Calculated properties

K2TeO4 (I4/mmm, no. 139) by DFT-HSE06 → D_calc 4.294 g/cm³, mean distance to the closest neighbouring atom 2.140 angstrom, lattice constant a 3.940 angstrom, length of lattice vector c 13.44 angstrom, average distance from the K site to its 9 nearest neighbors 2.837 angstrom